| crystal | functional | remark | result |
|---|---|---|---|
| Al GB diffusion, Σ5 (001) twist boundary in fcc Cu | DFT (r2SCAN) | this method missed its lab check; may depend on the cell's width | sum of migration energy along [-130] and any defect formation energy 0.89 eV; change in diffusion activation energy from bulk to boundary (direction of lowest activation energy) -0.99 eV; Qgb,min − Q_bulk + E_seg -1.08 eV |
| self-diffusion of Ru along the hcp-Ru (10-13)/[1-210] symmetric tilt GB | DFT (r2SCAN) | this method missed its lab check | sum of migration energy along [1-210] and any defect formation energy 2.92 eV; sum of migration energy along [30-3-2] and any defect formation energy 4.60 eV; change in diffusion activation energy from bulk to boundary (direction of lowest activation energy) -2.35 eV |